Calculated properties

- Ga2AlPAs2 [P3m1], (11-20) surface, 4.0 Å film: r²SCAN (remark: doubtful: it includes the strain energy of another functional's geometry) surface energy 0.63 J/m²
- Al3 As6 Ga3 In2 N2 [C2, no. 5]: PBE+D3(BJ) (remark: doubtful: it includes the strain energy of another functional's geometry) energy of mixing from InGa3NAs3 and InAl3NAs3 in the Pmm2 structure 1.436 meV/atom
- theta-Al2Cu [I4/mcm], (100) surface, 9.1 Å film: GGA-PBE work function 4.08 eV
- As1 Ga1 In1 P1 [R3m, no. 160], neutral vacant In site, 28-atom cell: RPBE (remark: doubtful) net spin moment of the cell 0.466 μB, largest spin moment on one atom 0.059 μB
- Ge3 Si1 [P6_3mc, no. 186], (10-10) facet, 10.3 Å film, hydrogen-capped: GGA-PBEsol electron affinity 3.69 eV
- delafossite PdCoO2 [R-3m], (11-20) surface, 4.2 Å film: LDA surface energy 2.05 J/m²
- ScAuGe [F-43m], (110) surface, 8.9 Å film: GGA-PBE surface energy 1.36 J/m²
- Zr2Se3S [Cm], sheet, 2 layers: optB86b-vdW theoretical band gap 0.33 eV
- Ir1 Sn2 [Fm-3m, no. 225]: GGA-PBEsol energy of formation -0.31 eV per atom
- Mo1 S2 Se2 Ti1 [P3m1, no. 156], Cl dopant on a Se site (site 1 of 4), 1 in 12: PBE+D3(BJ) (remark: doubtful) density of states within about 0.4 eV of the Fermi level 0.337 states/eV per atom
- Ba1 S2 [C2/c, no. 15], As dopant on a S site, 25% As: GGA-PBE (remark: doubtful) net spin moment of the cell 0.371 μB, largest spin moment on one atom 0.079 μB
- TaNbC2 [P-6m2], (11-20) surface, 7.3 Å film: LDA mean distance to the nearest neighbour 2.059 Å, distance between the film's outermost nuclei 5.931 Å, shortest distance between two atoms 1.999 Å
- N1 Ti1 [I4/mmm, no. 139], C dopant on a N site, under -0.75% of biaxial strain in the (001) plane, 25% C: GGA-PBEsol lattice constant a 2.951 Å, lattice constant c 4.258 Å, mean distance from the doped site to its 6 nearest neighbours 2.084 Å, change in volume per atom 0.911 %
- Mo1 Se1 Te1 [P6_3mc, no. 186]: LDA theoretical band gap 0.56 eV
- PtNiSi2 [Pmn21], (100) surface, 3.5 Å film: GGA-PBE density of states within about 0.2 eV of the Fermi level 0.702 states/eV per atom
- α-Ta2C [P-3m1, no. 164], (10-10) facet, 8.1 Å film: GGA-PBE surface energy 3.58 J/m²
- BaSr3Zr4O12 [Im-3m]: r²SCAN (remark: doubtful: it includes the strain energy of another functional's geometry) energy of mixing from BaZrO3 and SrZrO3 in the Pm-3m structure 1.085 meV/atom
- Hf2 S6 Zr1 [C2/m, no. 12], atomically thin sheet, 2 layers: HSE06@PBE theoretical band gap 2.01 eV
- Ge1 Si1 Sn2 [Cm, no. 8], (010) facet, 11.0 Å film: GGA-PBEsol (remark: doubtful) density of states within about 0.2 eV of the Fermi level 0.359 states/eV per atom
- Au2 Mn1 [I4/mmm, no. 139]: GGA-PBE net moment 1.34 μB per atom [experimental value: saturation moment per atom = 1.13 μB (tetragonal, in a saturating field, field-induced ferromagnetic state, fields up to 300 kOe, pulsed-field magnetization)]
- cubic ReO3 [Pm-3m, no. 221], W dopant on a Re site, 1 in 8: r2SCAN+rVV10 density of states within about 0.4 eV of the Fermi level 0.239 states/eV per atom
- Mg1 Ni4 O8 Zn1 [I-4, no. 82]: GGA-PBEsol (remark: doubtful: the cell and its end members may not have kept one structure) energy of mixing from MgNi2O4 and ZnNi2O4 in the I41/a structure -0.809 meV/atom
- N1 Na1 O2 [Imm2, no. 44], (010) facet, 10.8 Å film: MS2 electron affinity 4.16 eV
- HfTiO4 [I41/amd]: PET-MAD-S 1.6 (machine-learned potential) volume 12.1 Å³ per atom